methylated silica glass (SiCOH) with equal numbers of methyl groups and Si atoms (simulation cell Si₂₂C₂₂O₃₃H₆₆), reaction Si-CH3 + CH3OH → Si-OCH3 + CH4 of one molecule with one Si-CH3 bond, after reaction at one Si–C bond (1.84 Å) chosen for its low-lying transition state, where the attacked Si had 3 O and 1 C neighbors and the leaving C had 3 H and 1 Si, at 111°, 111° and 112° to the bond; r²SCAN+rVV10 (remark: the glass is a bond-switching model); Si–O_mol distance at the attacked Si 1.62 Å